DFT results

Formula	Symmetry	Functional	Result
Y2Pt3CuGa4	P-4m2	DFT (r2SCAN)	states at the Fermi level per eV per atom of its element (Y 4d) 0.82; states at the Fermi level per eV per atom of its element (Pt 5d) 0.30; states at the Fermi level per eV per atom of its element (Cu 3d) 0.15; states at the Fermi level per eV per atom of its element (Ga 4s) 0.037; states at the Fermi level per eV per atom of its element (Ga 4p) 0.50
intermetallic Hf2Ag	No. 139	DFT (r2SCAN)	states at the Fermi level per eV per atom of its element (Hf 5d) 0.31; states at the Fermi level per eV per atom of its element (Ag 4d) 0.029
intermetallic La3Pd5Al6	No. 59	DFT (r2SCAN)	states at the Fermi level per eV per atom of its element (La 5d) 0.65; states at the Fermi level per eV per atom of its element (La 4f) 0.077; states at the Fermi level per eV per atom of its element (Pd 4d) 0.18; states at the Fermi level per eV per atom of its element (Al 3p) 0.46
intermetallic Sr2Pd4ZnSn3	No. 115	DFT (r2SCAN)	states at the Fermi level per eV per atom of its element (Sr 4d) 0.48; states at the Fermi level per eV per atom of its element (Pd 4d) 0.25; states at the Fermi level per eV per atom of its element (Zn 3d) 0.007; states at the Fermi level per eV per atom of its element (Sn 5s) 0.048; states at the Fermi level per eV per atom of its element (Sn 5p) 0.69
intermetallic LiPaNi4	No. 216	DFT (r2SCAN)	states at the Fermi level per eV per atom of its element (Pa 6d) 0.20; states at the Fermi level per eV per atom of its element (Pa 5f) 0.18; states at the Fermi level per eV per atom of its element (Ni 3d) 0.25
strontium copper silicide Sr2Cu3Si5	No. 72	DFT (r2SCAN)	states at the Fermi level per eV per atom of its element (Sr 4d) 0.18; states at the Fermi level per eV per atom of its element (Cu 3d) 0.076; states at the Fermi level per eV per atom of its element (Si 3p) 0.24
nickel platinum antimonide Ni3Pt4Sb	No. 139	DFT (r2SCAN)	states at the Fermi level per eV per atom of its element (Ni 3d) 1.35; states at the Fermi level per eV per atom of its element (Pt 5d) 0.60; states at the Fermi level per eV per atom of its element (Sb 5s) 0.050; states at the Fermi level per eV per atom of its element (Sb 5p) 0.22
scandium niobium germanide Sc2Nb3Ge4	No. 62	DFT (r2SCAN)	states at the Fermi level per eV per atom of its element (Sc 3d) 0.30; states at the Fermi level per eV per atom of its element (Nb 4d) 0.61; states at the Fermi level per eV per atom of its element (Ge 4s) 0.005; states at the Fermi level per eV per atom of its element (Ge 4p) 0.098